First-principles data

We ran HSE06 ΔSCF on r2SCAN geometries on a Zn atom (neighbours O at 1.92, 1.93 and 2.12 Å; H at 1.63 Å; nearest metal Ga at 3.03 Å; 1.63 Å from the defect) at interstitial H (charge -1; as H on metal; nearest metals Zn at 1.6 Å, In at 1.8 Å, In at 3.4 Å, In at 3.4 Å and Zn at 3.4 Å) in a-InGaZnO4 cooled at a rate of 3 × 10¹² K/s (remark: not checked against measurements; a learned potential made the glass; usually not the lowest form at this charge; includes a lasting rearrangement of the glass; without the cell's charged background, about 0.2 eV higher per unit of positive charge) and found that its core-level Zn 2p binding-energy shift (relative to its element's mean in the defect-free film) is -0.22 eV.